Simulation summary

NiCr3(SO4)6 (space group R3); DFT-HSE06; calculated direct band gap 1.07 eV
Cu2BeSiSe4 (space group I-42m); DFT-r2SCAN; effective mass of holes in the a–b plane 0.66 m₀; hole effective mass along the c axis 0.63 m₀
Ba2(O2)F6 (space group P-1); DFT-r2SCAN; electron effective mass m* 18.00 m₀
La4RhPd3 (space group Pmm2); DFT-r2SCAN; shortest La–Rh distance 2.76 Å; NN Pd–Pd separation 2.97 Å; shortest La–Pd distance 3.05 Å
Ti3TaN (space group C2/m); DFT-r2SCAN; interband ε_2 at 3 eV 15; interband ε_2 at 5 eV 9.9
YbReO3 (space group Pnma); DFT-r2SCAN; electron effective mass m_e* along the c direction 0.98 m₀; m_e* along a 1.9 m₀; electron effective mass along the b axis 3.3 m₀
Fe3AuN (space group Pm-3m); DFT-r2SCAN; R at λ = 450 nm 46 %; R at λ = 550 nm 48 %; R at λ = 633 nm 50 %; R at λ = 650 nm 51 %
Y12Mn5C15 (space group P-62m); DFT-r2SCAN; magnetic moment per atom 0.08 Bohr magnetons per atom